Computed values

Task: estimate the r2SCAN+rVV10 result for the point defect Se_P in ordered InAs0.25P0.75 in P-43m (atomically ordered alloy).
Answer: QTAIM charge of the Se atom with the defect in the +1 charge state -0.86 e